| Compound | Space group | Method | Remark | Result |
|---|---|---|---|---|
| Ag3GaSnO5 | C2/m | r2SCAN+rVV10 | - | ρ_calc 6.89 g/cm3; formation energy with respect to competing phases 73 meV per atom; cohesive energy of the solid 4.17 eV/atom; density of states at the Fermi level 0.05 per eV per atom |
| FeCoAl3 | I4mm, tetragonal | r2SCAN meta-GGA | the magnetic order is undecided | net spin moment 0.00 Bohr magnetons per atom |
| Mn2CoGe | Imm2, orthorhombic | r2SCAN meta-GGA | - | volume 13.1 A^3/atom |
| AlZrMoS5 | R-3m, rhombohedral | r2SCAN+rVV10 | - | formation energy with respect to competing phases 37 meV per atom; cohesive energy of the solid 5.21 eV/atom; density of states at the Fermi level 0.27 per eV per atom |